Task: estimate the ensemble Monte Carlo (on r2SCAN's valleys corrected by HSE06) result for O5Sb2Si in C2/c, monoclinic.
Answer: peak electron drift velocity at 600 K 0.54 10⁷ cm/s, electric field to reach 90% of the maximum electron drift velocity at 600 K 1400 kV/cm, electron drift mobility in the field direction from Monte Carlo simulation at 600 K 12 cm²/(V s), mean electron energy ⟨E⟩ (F = 100 kV/cm, T = 600 K) 0.129 eV, average electron transit velocity for the first 50 nm traveled in a 100 kV/cm field at 600 K 0.11 10⁷ cm/s and electron drift velocity vd (E = 100 kV/cm, T = 600 K) 0.11 10⁷ cm/s

Task: estimate the ensemble Monte Carlo (on r2SCAN's valleys corrected by HSE06) result for P8Sr5 in C2/m, monoclinic (remark: still rising where the simulation ends).
Answer: peak electron drift velocity at 600 K 0.395 10⁷ cm/s

Q: What does ensemble Monte Carlo (on r2SCAN's valleys corrected by HSE06, with an input set by hand) give for CaMg2As2 in P-3m1 (bands: hse06, direction: fastest, kelvin: 600, field: 100, length: 50, screening: 0.0172) (remark: with an input chosen by hand)?
A: The peak electron drift velocity at 600 K is 0.528 10⁷ cm/s, the electric field to reach 90% of the maximum electron drift velocity at 600 K is 67 kV/cm, the electron drift velocity vd (E = 100 kV/cm, T = 600 K) is 0.53 10⁷ cm/s, the mean electron energy ⟨E⟩ (F = 100 kV/cm, T = 600 K) is 0.241 eV, the average electron transit velocity for the first 50 nm traveled in a 100 kV/cm field at 600 K is 0.63 10⁷ cm/s and the electron drift mobility in the field direction from Monte Carlo simulation at 600 K is 97 cm²/(V s).